DFT results

barium-doped ZrO2 in the polar Pca2_1 phase, Ba on 9.38% of cation sites with compensating V_O on 4.69% of O sites, cell and ions relaxed to zero stress, single Zr29Ba3O61 SQS cell; r²SCAN+rVV10 (remark: the polar phase is strongly distorted); average AIM (Bader) charge of Ba: 1.54 e; average AIM (Bader) charge of Zr: 2.67 e; average AIM (Bader) charge of O: -1.35 e